homogeneous gas reaction in which TaH$_{2}$F$_{3}$ and BH$_{3}$ swap ligands to yield TaH$_{3}$F$_{2}$ and BH$_{2}$F / ωB97X-D3(BJ) / Ta-F distance (reacting bond in the first reactant): 1.87 Å / Ta-F Mayer bond order (reacting bond in the first reactant): 1.06 / Hirshfeld charge on the Ta in the first reactant: 0.84 e / B-H distance (reacting bond in the second reactant): 1.20 Å / B-H Mayer bond order (reacting bond in the second reactant): 0.98 / Hirshfeld charge on the B in the second reactant: 0.18 e
a free-standing (101) film of 6 cation layers cut from tetragonal (P42/nmc) ZrO2, indexed on a 3.6 × 3.6 × 5.2 Å cell, with 2 H2O taken up on each face, doped with 1 Ti for Zr per 45 Å² cell, dopants in the outermost cation layer / r2SCAN+rVV10 (remark: not checked against measurements) / mean change on doping in the bond vectors of cation layer 1 (counted from the face near the dopants): 0.32 Å / mean change on doping in the bond vectors of cation layer 2 (counted from the face near the dopants): 0.08 Å / mean change on doping in the bond vectors of cation layer 3 (counted from the face near the dopants): 0.02 Å / mean change on doping in the bond vectors of cation layer 4 (counted from the face near the dopants): 0.01 Å / mean change on doping in the bond vectors of cation layer 5 (counted from the face near the dopants): 0.00 Å / mean change on doping in the bond vectors of cation layer 6 (counted from the face near the dopants): 0.00 Å